gas-phase reaction [RhCl(PF3)2]2 → 2 RhCl(PF3)2 by a collision-limit estimate on r2SCAN-D4//PBE0-D3(BJ) (remark: not checked against measurements) -> log10 of an upper bound on the high-pressure rate constant in s⁻¹ at 200 °C -5.3, log10 of an upper bound on the high-pressure rate constant in s⁻¹ at 300 °C -0.7, log10 of an upper bound on the high-pressure rate constant in s⁻¹ at 400 °C 2.5
gas-phase reaction TaCl2 → TaCl + Cl by a collision-limit estimate on CCSD(T)//PBE0-D3(BJ) (remark: not checked against measurements; a ground state's spin is unsure; spin-orbit coupling is treated only roughly; a large T1 diagnostic; the program warned about an electronic state) -> log10 of an upper bound on the high-pressure rate constant in s⁻¹ at 200 °C -40.6, log10 of an upper bound on the high-pressure rate constant in s⁻¹ at 300 °C -30.7, log10 of an upper bound on the high-pressure rate constant in s⁻¹ at 400 °C -23.7
gas-phase reaction Co(OAc)3 → Co(OAc)2 + OAc by a collision-limit estimate on PBE0-D3(BJ) (remark: not checked against measurements) -> log10 of an upper bound on the high-pressure rate constant in s⁻¹ at 200 °C 1.0
gas-phase reaction Ti(OMe)3(OiPr) → Ti(OMe)3 + OiPr by a collision-limit estimate on ωB97M-V//PBE0-D3(BJ) (remark: not checked against measurements; unsure, as CCSD(T) disagrees) -> log10 of an upper bound on the high-pressure rate constant in s⁻¹ at 200 °C -22.3, log10 of an upper bound on the high-pressure rate constant in s⁻¹ at 300 °C -14.9, log10 of an upper bound on the high-pressure rate constant in s⁻¹ at 400 °C -9.6
gas-phase reaction ZnMePh → ZnMe + Ph by a collision-limit estimate on CCSD(T)//PBE0-D3(BJ) (remark: not checked against measurements) -> log10 of an upper bound on the high-pressure rate constant in s⁻¹ at 200 °C -21.7, log10 of an upper bound on the high-pressure rate constant in s⁻¹ at 300 °C -14.7, log10 of an upper bound on the high-pressure rate constant in s⁻¹ at 400 °C -9.8
gas-phase reaction [Al(SiH3)3]2 → 2 Al(SiH3)3 by a collision-limit estimate on ωB97M-V//PBE0-D3(BJ) (remark: not checked against measurements) -> log10 of an upper bound on the high-pressure rate constant in s⁻¹ at 200 °C 7.1, log10 of an upper bound on the high-pressure rate constant in s⁻¹ at 300 °C 9.3, log10 of an upper bound on the high-pressure rate constant in s⁻¹ at 400 °C 10.8
the gas-phase reaction AlCp3 → AlCp2 + Cp by a collision-limit estimate on ωB97M-V//PBE0-D3(BJ) (remark: not checked against measurements) -> log10 of an upper bound on the high-pressure rate constant in s⁻¹ at 200 °C -9.4, log10 of an upper bound on the high-pressure rate constant in s⁻¹ at 300 °C -4.2, log10 of an upper bound on the high-pressure rate constant in s⁻¹ at 400 °C -0.5
the gas-phase reaction Ti(OMe)3(OEt) → Ti(OMe)3 + OEt by a collision-limit estimate on r2SCAN-D4//PBE0-D3(BJ) (remark: not checked against measurements) -> log10 of an upper bound on the high-pressure rate constant in s⁻¹ at 200 °C -23.1, log10 of an upper bound on the high-pressure rate constant in s⁻¹ at 300 °C -15.5, log10 of an upper bound on the high-pressure rate constant in s⁻¹ at 400 °C -10.1
gas-phase reaction AlMeCl2(py) → AlMeCl2 + pyridine, py: pyridine by a collision-limit estimate on CCSD(T)//PBE0-D3(BJ) (remark: not checked against measurements) -> log10 of an upper bound on the high-pressure rate constant in s⁻¹ at 200 °C 2.8, log10 of an upper bound on the high-pressure rate constant in s⁻¹ at 300 °C 5.6, log10 of an upper bound on the high-pressure rate constant in s⁻¹ at 400 °C 7.5
gas-phase reaction TaMe5 → TaMe4 + Me by a collision-limit estimate on CCSD(T)//PBE0-D3(BJ) (remark: not checked against measurements) -> log10 of an upper bound on the high-pressure rate constant in s⁻¹ at 200 °C -7.2, log10 of an upper bound on the high-pressure rate constant in s⁻¹ at 300 °C -2.6, log10 of an upper bound on the high-pressure rate constant in s⁻¹ at 400 °C 0.5
gas-phase reaction LaCp2(NHtBu) → LaCp2 + NHtBu by a collision-limit estimate on r2SCAN-D4//PBE0-D3(BJ) (remark: not checked against measurements) -> log10 of an upper bound on the high-pressure rate constant in s⁻¹ at 200 °C -17.6, log10 of an upper bound on the high-pressure rate constant in s⁻¹ at 300 °C -10.9, log10 of an upper bound on the high-pressure rate constant in s⁻¹ at 400 °C -6.2
gas-phase reaction Mn(CF3)(CO)5 → Mn(CF3)(CO)4 + CO by a collision-limit estimate on ωB97M-V//PBE0-D3(BJ) (remark: not checked against measurements) -> log10 of an upper bound on the high-pressure rate constant in s⁻¹ at 200 °C 3.2, log10 of an upper bound on the high-pressure rate constant in s⁻¹ at 300 °C 5.9, log10 of an upper bound on the high-pressure rate constant in s⁻¹ at 400 °C 7.7
gas-phase reaction W(PF3)5 → W(PF3)4 + PF3 by a collision-limit estimate on CCSD(T)//PBE0-D3(BJ) (remark: not checked against measurements) -> log10 of an upper bound on the high-pressure rate constant in s⁻¹ at 200 °C -1.5, log10 of an upper bound on the high-pressure rate constant in s⁻¹ at 300 °C 2.0, log10 of an upper bound on the high-pressure rate constant in s⁻¹ at 400 °C 4.5
the gas-phase reaction Zr(tBu)(OMe)3 → Zr(OMe)3 + tBu by a collision-limit estimate on CCSD(T)//PBE0-D3(BJ) (remark: not checked against measurements) -> log10 of an upper bound on the high-pressure rate constant in s⁻¹ at 400 °C 0.4
the gas-phase reaction Pd(PF3)4 → Pd(PF3)3 + PF3 by a collision-limit estimate on PBE0-D3(BJ) (remark: not checked against measurements; at the collision or kT/h limit) -> log10 of an upper bound on the high-pressure rate constant in s⁻¹ at 400 °C 13.1
gas-phase reaction Cr(CO)3 → Cr(CO)2 + CO by a collision-limit estimate on CCSD(T)//PBE0-D3(BJ) (remark: not checked against measurements; a ground state's spin is unsure; the program warned about an electronic state) -> log10 of an upper bound on the high-pressure rate constant in s⁻¹ at 200 °C 2.9, log10 of an upper bound on the high-pressure rate constant in s⁻¹ at 300 °C 5.3, log10 of an upper bound on the high-pressure rate constant in s⁻¹ at 400 °C 7.0